Simulation summary

ZrS$_2$ (zirconium(IV) sulfide) (space group #14), -0.8% biaxial strain in the (010) plane / DFT-PBEsol / CBM effective mass: 0.57 m₀
PbAl$_2$ZrO$_6$ (space group #44) / DFT-PBE / CBM effective mass: 1.12 m₀
LuNbO4 (space group P-4m2) / DFT-PBEsol (remark: doubtful) / CBM effective mass: 0.59 m₀
FeAsS (iron sulfarsenide) (space group #14) / DFT-PBE (remark: doubtful) / CBM effective mass: 2.60 m₀
MgZnZr$_2$O$_6$ (space group #8) / DFT-r2SCAN (remark: doubtful) / CBM effective mass: 1.69 m₀
BaSrMoWO$_8$ (space group #82) / DFT-PBEsol / CBM effective mass: 2.22 m₀
KFeSe$_2$ (space group #15), +1.5% biaxial strain in the (001) plane, other dimensions held / DFT (LDA) (remark: doubtful) / CBM effective mass: 2.45 m₀
MnO$_2$ (manganese(IV) oxide) (space group #102), -1% biaxial strain in the (001) plane / DFT-PBE / CBM effective mass: 1.29 m₀
TaMo2ReS8 (space group Pmm2), -1% biaxial strain in the (010) plane / DFT (LDA) (remark: doubtful) / CBM effective mass: 0.58 m₀
Sc$_2$InGaO$_6$ (space group #187) / r²SCAN+rVV10 / CBM effective mass: 0.42 m₀
FeO4 (space group C2/c), on the lattice of RuO4 / r²SCAN+rVV10 / CBM effective mass: 2.02 m₀
SrPbSbI (space group R3m) / optB88-vdW / CBM effective mass: 0.28 m₀
monoclinic LiYO$_2$, -2.4% biaxial strain in the (001) plane / vdW-DF-cx / CBM effective mass: 0.48 m₀
Cs4CdNi3F12 (space group R-3m) / DFT-PBEsol (remark: doubtful) / CBM effective mass: 7.46 m₀
Li$_{16}$Ta$_2$N$_8$O (space group #148), -0.75% biaxial strain in the (0001) plane / DFT-PBE / CBM effective mass: 0.80 m₀
W$_3$MoO$_8$ (space group #187) / DFT-PBEsol (remark: doubtful: the gap is so narrow that the bands may be inverted) / CBM effective mass: 0.66 m₀